Calculated properties

MEAM (force field) gives TiV<sub>5</sub> [#12] a Hill shear modulus of 81.99 GPa, a Hill Young's modulus E<sub>H</sub> of 207.9 GPa, a Poisson's ratio (Hill) of 0.268, a v<sub>L</sub> (polycrystal) of 6.667 km/s, a shear sound speed (polycrystalline) of 3.755 km/s and an elastic-constant Debye temperature T<sub>D</sub> of 511.2 K.
r2SCAN-L gives Sb<sub>2</sub>AsTeS [#12] a theoretical bandgap energy of 0.22 eV.
HSE gives a lithium dopant on a gallium site in IrGa<sub>4</sub>Al [#140] (1 out of 16) a density of electronic states g(E) within roughly 0.4 eV on either side of the Fermi level of 0.271 states/eV per atom.
HSE predicts that the Co<sub>2</sub>N(100) surface [#58] (10.6 Å thick) has a theoretical bandgap energy of 0.00 eV.
HSE06+D3(BJ) predicts that a two-dimensional structure of Pt<sub>3</sub>PdSe<sub>8</sub> [#166] (number of layers: 1) has an electron affinity χ of 4.67 eV.
r2SCAN+D3(BJ) gives Zr<sub>2</sub>VS<sub>4</sub>Te<sub>2</sub> [#8] an E<sub>form</sub> of -1.31 eV atom⁻¹.
HSE gives the (101) surface of TiRh5Ga4 [P4/mmm] (11.5 Å film) a theoretical bandgap energy of 0.00 eV.
GGA-PBEsol gives a slab model of the (001) surface of Ni<sub>2</sub>Al<sub>5</sub> (t ≈ 10 Å, outermost Al atoms replaced with Ga) a WF of 4.59 eV.
PET-OMat-S (machine-learned potential) gives neutral antisite aluminum on the rhodium sublattice in RhCo<sub>3</sub>Al<sub>4</sub> [#123] (32 atoms per supercell, pure elements as reference) a formation energy of 2.49 eV.
HSE predicts that the PdAu<sub>2</sub>Zn<sub>2</sub>(10-11) surface [#166] (10.8 Å thick) has a theoretical bandgap energy of 0.00 eV.
GGA-PBEsol gives Y<sub>3</sub>Fe<sub>4</sub>Si<sub>4</sub> [#121] a density of electronic states g(E) within roughly 0.4 eV on either side of the Fermi level of 0.860 states/eV per atom.
r2SCAN+SOC predicts that Hf<sub>2</sub>VN<sub>3</sub> [#164] (remark: doubtful) has a theoretical bandgap energy of 0.00 eV.